Computed values

B3LYP predicts that Ga2AlB2P5 [Cm] (on the lattice of Ga2AlB2As5) has a calculated E_g of 2.3 eV.